Calculated properties

formula  space group  functional  formation energy referenced to the P-421m phases of Ba$_2$MgSi$_2$O$_7$ and Sr$_2$MgSi$_2$O$_7$ [meV per atom]
Ba3SrMg2Si4O14  Cm  HSE06 hybrid DFT  1.399